DFT results

Compound  Space group  Case  Theory  Remark  Surface energy [J/m²]
Pd8Au  I4/mmm  (100) surface, 12.4 Å film  r2SCAN  -  1.77
Sc3Pd2Zn3 intermetallic  P-62m  (10-10) face, 17.9 Å film  MACE-MPA-0 (machine-learned potential)  -  1.30
Co8Sn intermetallic  I4/mmm  (100) face, 11.3 Å film  PBEsol  -  2.79
scandium vanadium oxide (ScVO4)  P2/c  (010) face, 15.6 Å film  HSE06  -  0.10
GeSiC (100) surface  I-4m2  6.6 Å film  r2SCAN  -  1.45
GaAl4P4As  Imm2  (100) surface, 5.8 Å film  HSE06  -  0.98
yttrium ruthenium oxide (YRuO4)  P21/c  (001) face, 3.6 Å film  PBEsol  doubtful: this method may have relaxed the cell to another structure than the given one  1.07
CdHg2Te3  F222  (110) surface, 9.0 Å film  LDA  doubtful: it includes the strain energy of another functional's geometry  0.27
Zn3SeTe2  Cc  (010) surface, 18.8 Å film  r2SCAN  -  0.36
Pt2NiCuAl6 intermetallic  P3m1  (11-20) face, 6.2 Å film  HSE06  doubtful: it includes the strain energy of another functional's geometry  1.55
MgRh2Bi4 intermetallic  R-3m  (10-11) face, 11.6 Å film  MACE-MPA-0 (machine-learned potential)  -  0.49
In3PAs2  Imm2  (100) surface, 6.4 Å film  r2SCAN  -  0.66
MgPtPd4  Cmmm  (010) surface, 11.6 Å film  r2SCAN  -  1.66
ordered MgSe0.5Te0.5 (110) surface  P4/mmm  11.4 Å film  r2SCAN  -  0.23
Zr2NbBi  P4/mmm  (110) surface, 15.5 Å film  HSE03  doubtful: it includes the strain energy of another functional's geometry  1.35
KRuTeO6 (11-20) surface  P312  5.2 Å film  HSE06  not the ground state  0.39
titanium aluminum antimonide (Ti8AlSb2)  C2/m  (100) face, 13.3 Å film  PBEsol  -  1.46
SrMg2Ag2Sn2  R-3m  (10-10) surface, 6.8 Å film  MACE-MPA-0 (machine-learned potential)  -  0.74
Ba4SrAu intermetallic  P21/m  (110) face, 10.6 Å film  PBEsol  -  0.34
Y3Sc2 intermetallic  R-3m  (11-20) face, 5.1 Å film  rMS-RPBEl  doubtful: it includes the strain energy of another functional's geometry  1.10
vanadium gold sulfide (V2AuS4)  Imm2  (100) face, 4.7 Å film  r²SCAN+rVV10  -  1.16
Ag2Zn3Ga2 intermetallic  C2/m  (100) face, 8.6 Å film  PET-OMat-S (machine-learned potential)  -  0.70
Au3Ag2In intermetallic  Pmmn  (100) face, 4.8 Å film  HISS  doubtful: it includes the strain energy of another functional's geometry  0.75
Zr6N5O  C2/m  (010) surface, 4.8 Å film  BLYP  doubtful: it includes the strain energy of another functional's geometry  2.56
NaBaHgBi intermetallic  F-43m  (110) face, 8.5 Å film  r²SCAN+SOC  doubtful: it includes the strain energy of another functional's geometry  0.42
indium aluminum antimonide (In2AlSb3)  Pmmn  (010) face, 11.7 Å film  HISS  doubtful: it includes the strain energy of another functional's geometry  0.38
niobium vanadium selenide (Nb2VSe4)  C2/m  (010) face, 8.6 Å film  HSE06  not the ground state; doubtful: it includes the strain energy of another functional's geometry  1.00
Sr2Bi2O2Se3  C2/m  (010) surface, 6.1 Å film  PBEsol  -  0.85
ytterbium nickel phosphide (YbNi2P2)  I4/mmm  (100) face, 5.8 Å film  HSE06  doubtful: it includes the strain energy of another functional's geometry  1.38
SrO3  Aea2  (100) surface, 14.7 Å film  HSE06  -  0.48
tungsten carbide (W2C)  P-31m  (11-20) face, 5.2 Å film  PBEsol  -  3.61
Rh3Al intermetallic  I4/mmm  (100) face, 3.8 Å film  HSE06  doubtful: it includes the strain energy of another functional's geometry  2.51